Calculated properties

crystal & symmetry & case & functional & remark & absorption onset (α = 1 μm⁻¹) [eV] \\
\hline
Na$_4$Sn$_4$(C$_2$O$_4$)$_3$F$_6$ & P$\bar{1}$ & - & r2SCAN with independent particles and HSE06's gap, where absorption reaches 1 per μm & - & 3.51 \\
Cs$_2$CaSnH$_6$ & P4mm & - & r2SCAN with independent particles and r2SCAN's gap, where absorption reaches 1 per μm & - & 0.62 \\
Ba3Ti2O7 & I4/mmm & - & r2SCAN with independent particles and HSE06's gap, where absorption reaches 1 per μm & by direct transitions alone, 0.09 eV above the indirect gap & 3.48 \\
Ba2CuSbF2 & R3m & - & r2SCAN+rVV10 with independent particles and HSE06's gap, where absorption reaches 1 per μm & by direct transitions alone, 0.17 eV above the indirect gap & 0.91 \\
Hg$_6$Sb$_2$OF$_{12}$ & P1 & - & r2SCAN with independent particles and HSE06's gap, where absorption reaches 1 per μm & - & 3.33 \\
SrAs & P$\bar{6}$2m & gap: HSE06, wavelength: 589, thickness: 500 & r2SCAN+rVV10 with independent particles and HSE06's gap, where absorption reaches 1 per μm & by direct transitions alone, 1.32 eV above the indirect gap & 1.98 \\
K$_2$Na$_2$BeP$_2$ & R$\bar{3}$m & gap: HSE06, wavelength: 589, thickness: 500 & r2SCAN with independent particles and HSE06's gap, where absorption reaches 1 per μm & - & 2.27 \\
KTaMoO$_6$ & R3m & gap: G0W0, wavelength: 285, thickness: 500 & r2SCAN with independent particles and G0W0's gap, where absorption reaches 1 per μm & - & 3.01 \\
beta-P$_4$S$_5$ & - & gap: HSE06, wavelength: 589, thickness: 500 & r2SCAN with independent particles and HSE06's gap, where absorption reaches 1 per μm & - & 3.35 \\
CsAu & Pm$\bar{3}$m & - & an independent-particle absorption spectrum (r2SCAN+rVV10, shifted to HSE06's gap) & by direct transitions alone, 0.59 eV above the indirect gap & 1.66 \\
Tl$_2$BiF$_5$ & Amm2 & gap: HSE06, wavelength: 589, thickness: 500 & r2SCAN+rVV10 with independent particles and HSE06's gap, where absorption reaches 1 per μm & by direct transitions alone, 0.31 eV above the indirect gap & 4.00 \\
SrSnS3 & Pnma & - & r2SCAN with independent particles and HSE06's gap, where absorption reaches 1 per μm & by direct transitions alone, 0.38 eV above the indirect gap & 1.98 \\
Ge$_2$As$_2$Te & Cc & - & r2SCAN+rVV10 with independent particles and r2SCAN+rVV10's gap, where absorption reaches 1 per μm & by direct transitions alone, 0.56 eV above the indirect gap & 0.99 \\
Rb2CuTaSe4 & Fddd & - & r2SCAN+rVV10 with independent particles and HSE06's gap, where absorption reaches 1 per μm & by direct transitions alone, 0.22 eV above the indirect gap & 3.14 \\
Zn$_2$P$_2$S$_6$ & C2/m & - & r2SCAN+rVV10 with independent particles and HSE06's gap, where absorption reaches 1 per μm & by direct transitions alone, 0.46 eV above the indirect gap & 3.64 \\
Mg$_4$SbBr$_5$ & C2/m & - & r2SCAN+rVV10 with independent particles and HSE06's gap, where absorption reaches 1 per μm & by direct transitions alone, 0.39 eV above the indirect gap & 1.35 \\